1. W–N bond scission in WO2(OH)-NHWO2OH (oxidized W nitride surface cluster) by aqueous H2O2 with retention of the O–O bond, 3 additional explicit water molecules, 1 M etchant, pathway in which the metal first binds the incoming group: LC-ωPBE-D3(BJ)/SMD//B3LYP-D4 (remark: this method missed its lab check; the metal has fewer neighbors than in many solids, so may react far more easily than its film; the metal may hold too few waters; ωB97M-V's barriers on metals are below measured ones; forms with a further bridge, which can be much lower, were left out) ΔG‡(25 °C, largest rise from reactants or any earlier minimum, incl. off-path) 35.0 kJ/mol, log10 of the pseudo-first-order Eyring rate constant per bond in s⁻¹ at 25 °C and 1 mol/L etchant 6.7
2. monoclinic HfO2, pair made of a Sn-for-Hf substitution and a Si-for-Hf substitution (Sn_Hf–Si_Hf), charge +1, spin 1/2, about C1 symmetry, nucleus: O with 4 Hf at 2.14 to 2.31 Å, 2.48 Å from the atom with the most spin: PBEsol on HSE06 geometries ¹⁷O hyperfine coupling (Axx + Ayy + Azz)/3 -13.2 MHz, ¹⁷O anisotropic HFCC A_aniso (A∥ = A_iso + 2A_aniso) -9.74 MHz, electric quadrupole interaction constant eQV_zz/h of O-17 -0.88 MHz, N↑ − N↓ in the atom's Voronoi cell 0.060 electrons
3. reaction of B(CH3)2(OH) with H2O to form B(CH3)(OH)2 and CH4 in the gas phase: ωB97X-D3(BJ) new B–O bond length in the first product 1.38 angstrom, Mayer bond index for the B-O bond formed in the first product 1.41, Hirshfeld charge of B in the first product 0.26 e, length of the new hydrogen–carbon bond in the second reaction product 1.10 angstrom, MBO(H–C) for the new bond in the second product 1.00
4. reaction 4 Al(CH3CH(CH2)CH3)3(g) + Cu(acac)2(g) → CuAl2(s) + 2 Al(CH3CH(CH2)CH3)2(acac)(g) + 4 CH3CH(CH3)CH3(g) + 4 CH3C(CH2)CH3(g), acac: acetylacetonate: rev-vdW-DF2 (remark: this method missed its lab check, putting depositions too far uphill) reaction energy (electronic) -5.74 eV, Gibbs reaction energy at 200 °C, all gases at 1 bar each -9.30 eV, Gibbs reaction energy at 300 °C, all gases at 1 bar each -10.00 eV, Gibbs reaction energy at 400 °C, all gases at 1 bar each -10.69 eV
5. V_O near the a-La2O3/a-SiO2 interface, 5.9 Å into the amorphous SiO2 from interface 1, total charge 0, reaction: Si-Si + HF → Si-F + H-Si: r2SCAN + transition-state theory with a kT/h prefactor (remark: one path at one site in one model; an end point may not be fully relaxed; not checked against measurements) log₁₀ of the forward reaction rate (s⁻¹) including zero-point energy at 125 °C 2.7, log₁₀ of the forward reaction rate (s⁻¹) including zero-point energy at 400 °C 7.1, common logarithm of the zero-point-corrected back-reaction rate in s⁻¹ at 125 °C -21.2, common logarithm of the zero-point-corrected back-reaction rate in s⁻¹ at 400 °C -7.0
6. clean rutile SnO2(110) surface, etch step *SnBr2 + HBr(g) → *SnBr2-Br + H (on 1 O) (HBr splitting its H-Br bond; once the site has reacted with 2 HBr), 1.29 nm² supercell: r2SCAN+rVV10 (remark: not checked against measurements; a lower path may exist; a surface atom is also pulled from its site; no saddle was found; sensitive to the slab's thickness) activation energy relative to the start of the reaction path 0.00 eV
7. reaction of SnHCl3 with H2 to form SnH2Cl2 and HCl in the gas phase: CCSD(T)//ωB97X-D3(BJ) ΔH of reaction at 298 K 67.5 kJ/mol
8. amorphous indium-zinc oxide (1:1 In:Zn), O atom (bonded to 3 In and 1 Zn; 2.95 Å from the defect) at an O vacancy with one H 2.0 Å away (charge -1; as H on metal; the missing O was bonded to 3 In and 1 Zn; the metals nearest to the vacant site are Zn at 1.5 Å, In at 2.0 Å, In at 2.3 Å, In at 2.8 Å and In at 3.0 Å): DFT-r2SCAN (remark: not checked against measurements; a learned potential made the glass; it may ionize in a larger cell; metals trap two of the electrons, and in HSE06 such forms are almost never as stable as charge +1; without the cell's charged background, about 0.2 eV higher per unit of positive charge; with the core hole its sign may differ) O 1s binding energy shift in the initial-state approximation, relative to the O mean in the pristine film 0.31 eV, O 1s BE shift (initial state only, same atom, defective minus pristine) 0.06 eV
9. a 6-atom W cluster on bare RuAl(110), unreacted with the surface: DFT-PBEsol (remark: the same calculation in r2SCAN+rVV10 missed its lab check) E_upright/heaped − E_flat 0.03 eV
10. reaction HI* → H* + I* on Ru(0001) precovered with 1.3 PhEt per nm², 1.59 nm² cell, PhEt: ethylbenzene: harmonic transition-state theory on RPBE//rev-vdW-DF2 (remark: any barrier to entering the layer is left out) log10 of the probability of reaction per impinging gas molecule at 300 °C, provided the layer does not block it -4.0
11. β-phase Si3N4 (0001) surface with areal densities of 6.0 NH2/nm² and 6.0 NH/nm², band of the N-H stretch of hydrogen-bonded NH2 bonded to Si (the higher in wavenumber of 2 such; one mode per cell) at the reacting site after the step N-Hf(NH2)(NMe2)2* + NH3 → N-Hf(NH2)2(NMe2)* + HNMe2 (earlier: Hf(NMe2)4 binds at N-H and loses NMe2 as HNMe2, then NH3 replaces the grafted group's NMe2 with NH2, releasing HNMe2), 1.5 nm² supercell: DFT-PBEsol (remark: such values missed their lab check in r2SCAN+rVV10; another conformer than in r2SCAN+rVV10; the product may have lower forms) ν̃_harm 3438 cm⁻¹
12. tetragonal BaTiO3 (space group P4mm, no. 99), Pd-for-Ba substitution (Pd_Ba): DFT-r2SCAN (remark: the perfect host is probably unstable at 0 K) Q_Bader(Pd), q = +2 1.39 e, Q_Bader(Pd), q = +1 1.13 e, Q_Bader(Pd), q = 0 0.83 e, Q_Bader(Pd), q = -1 0.65 e, Q_Bader(Pd), q = -2 0.28 e
13. hydroxylated α-Al2O3(0001) with 15.3 bridging OH per nm², reaction O-BCl2* + H2O → O-BCl(OH)* + HCl (co-reactant's ligand exchange; following O-H* + BCl3 → O-BCl2* + HCl; the grafted B is bonded to one O of the surface), 1.37 nm² surface cell: r2SCAN+rVV10 zero-point energy correction to the activation barrier from the adsorbed state -0.02 eV, zero-point correction to ETS − E(separated reactants) 0.07 eV, zero-point vibrational energy (ZPVE) correction to the adsorption energy prior to reaction 0.09 eV, ZPE contribution to ΔE_rxn (separated products relative to separated reactants) 0.01 eV
14. FeF3(01-12) at its fivefold site, reaction FeBr* + 2 F* → Fe vacancy + FeF2Br(g) at a top Fe atom (originally bonded to 5 F), 1.33 nm² cell: RPBE//r2SCAN+rVV10 (remark: not checked against measurements; a state may be metastable) E_des of the etch product 2.03 eV
15. zinc-blende GaAs (space group F-43m, no. 216), pair made of a Li interstitial and antisite Ga on the As sublattice (Li_i–Ga_As), charge -1, C3v symmetry, local vibrational mode: the 2nd highest of 3, 2-fold degenerate: HSE06 at r2SCAN's lattice harmonic vibrational frequency (64-site supercell, single k-point) 337 cm⁻¹
16. interstitial O in amorphous Ga-Zn oxide (Ga:Zn = 5:1), at a site where it rests at charge 0 as a peroxide ion, with O bonded to Ga at 1.98 Å, Zn at 2.02 Å, and O bonded to Ga at 1.89 Å, Zn at 2.06 Å: HSE06 (relaxed in HSE06) (remark: a learned potential made the glass; not checked against measurements, and a related check on crystals missed; one site in one model) (-/2-) CTL below the CBM 2.01 eV, (-/2-) CTL above the VBM 1.40 eV